BiInO2S (P4mm), on the lattice of BiGaO2S | r2SCAN+D3(BJ) | lowest Γ-point phonon frequency excluding acoustic modes (imaginary reported as negative): 104.8 cm^-1 | mean electronic dielectric constant ε∞: 6.521 | n_avg (long-wavelength limit, mean over directions): 2.554 | double refraction (ne − no): -0.322
Pb3Ge5 (Pmm2) | DFT-PBEsol | lowest Γ-point phonon frequency excluding acoustic modes (imaginary reported as negative): 19.26 cm^-1
Ta2PtTi3 (R-3m) | DFT-HSE06 | lowest Γ-point phonon frequency excluding acoustic modes (imaginary reported as negative): 57.74 cm^-1
KNa2LaI6 (R3) | DFT-PBEsol | lowest Γ-point phonon frequency excluding acoustic modes (imaginary reported as negative): 26.45 cm^-1 | mean electronic dielectric constant ε∞: 3.546 | n_avg (long-wavelength limit, mean over directions): 1.883 | double refraction (ne − no): 0.008
ordered LiCl0.75Br0.25 (Pm-3m), (001) plane strained biaxially by +1.2% | DFT-HSE06 | lowest Γ-point phonon frequency excluding acoustic modes (imaginary reported as negative): 68.43 cm^-1
ordered Ga0.2In0.8As0.6P0.4 (R3m), at p = 3 GPa | PET-OMat-S (machine-learned potential) | lowest Γ-point phonon frequency excluding acoustic modes (imaginary reported as negative): 30.78 cm^-1
Ba2SrMoO6 (Fm-3m) | DFT-PBEsol | lowest Γ-point phonon frequency excluding acoustic modes (imaginary reported as negative): -152.0 cm^-1 | mean electronic dielectric constant ε∞: 4.788 | n_avg (long-wavelength limit, mean over directions): 2.188 | double refraction (ne − no): 0.000
Ta2Co (I4/mcm), (001) plane strained biaxially by -1% | EAM (force field) | lowest Γ-point phonon frequency excluding acoustic modes (imaginary reported as negative): 64.83 cm^-1
ScMgAl (Imma) | SevenNet-0 (machine-learned potential) | lowest Γ-point phonon frequency excluding acoustic modes (imaginary reported as negative): 120.7 cm^-1
HfMnCuRh (F-43m), same cell size and shape as HfMnIrRh | DFT-HSE06 | lowest Γ-point phonon frequency excluding acoustic modes (imaginary reported as negative): 124.8 cm^-1
NiPtSn2 (P-3m1) | DFT-PBEsol | lowest Γ-point phonon frequency excluding acoustic modes (imaginary reported as negative): 119.8 cm^-1
BeCuP (F-43m) | DFT-r2SCAN | lowest Γ-point phonon frequency excluding acoustic modes (imaginary reported as negative): 217.5 cm^-1 | direction-averaged lattice contribution to the thermal conductivity at 300 K: 4.634 W m⁻¹ K⁻¹ | mean phonon thermal conductivity κph at 300 K, excluding phonon-isotope scattering: 4.661 W m⁻¹ K⁻¹
ordered Sc0.25In0.5Al0.25N (Cmmm) | DFT-PBEsol | lowest Γ-point phonon frequency excluding acoustic modes (imaginary reported as negative): 101.2 cm^-1
Nb2Co (I4/mcm), (110) plane strained biaxially by +3% | DFT-PBEsol | lowest Γ-point phonon frequency excluding acoustic modes (imaginary reported as negative): 126.5 cm^-1
Sc3CoAl3Sn2 (P-62m) | DFT-PBEsol | lowest Γ-point phonon frequency excluding acoustic modes (imaginary reported as negative): 122.7 cm^-1 | ρab (phonon-limited, 300 K): 25.07 μΩ-cm | ρph(300 K) along c: 30.49 μΩ-cm | electron-phonon coupling constant λ: 0.194 | conduction-electron mean free path at 300 K: 9.743 nm
Cd4Hg2STe5 (P3m1), (0001) plane strained biaxially by -2% | Stillinger-Weber (force field) | lowest Γ-point phonon frequency excluding acoustic modes (imaginary reported as negative): 23.31 cm^-1